r²SCAN run on In₁₂GaBi₃ (P4/mmm) finished: energy above hull = 92 meV/atom
r2SCAN+rVV10 run on CsIn₂NpI₆ (R3) finished: energy above hull = 75 meV/atom
r²SCAN run on Ce2OsRhAs2O2 (P-4m2) finished: energy above hull = 0.0 meV/atom, states at Fermi level = 0.45 per eV per atom, unenhanced Sommerfeld coefficient = 8.48 mJ/(mol K²)
r2SCAN+rVV10 run on Sb₂Po₂Se (R3̄m) finished: energy above hull = 0.0 meV/atom
r2SCAN+rVV10 run on RbNa₂NpI₆ (R3) finished: energy above hull = 52 meV/atom
r2SCAN+rVV10 run on BaTeSe₄ (C2/c) finished: energy above hull = 93 meV/atom
r²SCAN run on Ag₂In₈Sn (P1̄) finished: energy above hull = 57 meV/atom
r²SCAN run on CaYB (Cmcm) finished: energy above hull = 77 meV/atom, cohesive energy = 4.37 eV/atom, density = 3.08 g/cm³
r2SCAN+rVV10 run on Ba₂MgAg (R3m) finished: energy above hull = 55 meV/atom, cohesive energy = 2.46 eV/atom, states at Fermi level = 0.87 per eV per atom, unenhanced Sommerfeld coefficient = 8.16 mJ/(mol K²), density = 3.93 g/cm³
r²SCAN run on InP3 (R-3m) finished: energy above hull = 54 meV/atom
r2SCAN+rVV10 run on WTcTe₄ (P1) finished: energy above hull = 9 meV/atom, cohesive energy = 4.38 eV/atom, states at Fermi level = 0.05 per eV per atom, unenhanced Sommerfeld coefficient = 0.66 mJ/(mol K²), density = 8.43 g/cm³, formation energy with spin-orbit coupling = -0.185 eV/atom
r²SCAN run on V₃W₃Al₂ (Pmm2) finished: energy above hull = 70 meV/atom
r2SCAN+U run on BiCoF6 (P-1) finished: energy above hull = 46 meV/atom
r²SCAN run on MgIn14Sn (Amm2) finished: energy above hull = 44 meV/atom
r2SCAN+rVV10 run on Ba₄AgI₅ (Immm) finished: energy above hull = 77 meV/atom, cohesive energy = 3.48 eV/atom, states at Fermi level = 0.19 per eV per atom, unenhanced Sommerfeld coefficient = 4.6 mJ/(mol K²), density = 4.62 g/cm³, formation energy with spin-orbit coupling = -1.532 eV/atom
r²SCAN run on Fe5O8 (C2/m) finished: energy above hull = 50 meV/atom, density = 4.98 g/cm³
r²SCAN run on Sm₅Rh₄ (Pnma) finished: energy above hull = 0.0 meV/atom
r2SCAN+rVV10 run on Rb₃Bi₃NpS₈ (R3̄m) finished: energy above hull = 2 meV/atom
r²SCAN run on Ti₃VAl₂N₂ (P3m1) finished: energy above hull = 46 meV/atom
r2SCAN+U run on KNiCoF₆ (C2) finished: energy above hull = 34 meV/atom, density = 3.31 g/cm³
r²SCAN run on La₄IrZn₃ (P4/mmm) finished: energy above hull = 75 meV/atom, cohesive energy = 3.83 eV/atom, states at Fermi level = 0.85 per eV per atom, unenhanced Sommerfeld coefficient = 16.00 mJ/(mol K²), density = 7.62 g/cm³, cohesive energy with spin-orbit coupling = 3.69 eV/atom
r2SCAN+rVV10 run on BaSc₂Bi₂S (P4/mmm) finished: energy above hull = 11 meV/atom
r2SCAN+rVV10 run on Y₃InS (Pnma) finished: energy above hull = 10 meV/atom, states at Fermi level = 0.48 per eV per atom, unenhanced Sommerfeld coefficient = 5.65 mJ/(mol K²)
r²SCAN run on K₂N₂F (C2/m) finished: energy above hull = 34 meV/atom, cohesive energy = 3.70 eV/atom, density = 2.23 g/cm³
r2SCAN+rVV10 run on NaAg₂VF₈ (Pm) finished: energy above hull = 49 meV/atom, cohesive energy = 4.00 eV/atom, density = 4.84 g/cm³
r2SCAN+U run on RbV2MoO8 (P-1) finished: energy above hull = 25 meV/atom
r²SCAN run on MnFe₂Al₃ (Pmmm) finished: energy above hull = 2 meV/atom, states at Fermi level = 0.39 per eV per atom, unenhanced Sommerfeld coefficient = 5.52 mJ/(mol K²)
r²SCAN run on Cr₅RhIr₆ (Immm) finished: energy above hull = 3 meV/atom
r2SCAN+rVV10 run on Sc₃Bi₂Te (C2/m) finished: energy above hull = 20 meV/atom
r²SCAN run on C15 Laves phase CeMg₂ (Fd3̄m) finished: energy above hull = 20 meV/atom
r²SCAN run on In12Ga7Sn (R-3) finished: energy above hull = 98 meV/atom
r²SCAN run on Y₃Al₂Si₂ (Immm) finished: energy above hull = 32 meV/atom, cohesive energy = 4.86 eV/atom, states at Fermi level = 0.34 per eV per atom, unenhanced Sommerfeld coefficient = 5.67 mJ/(mol K²)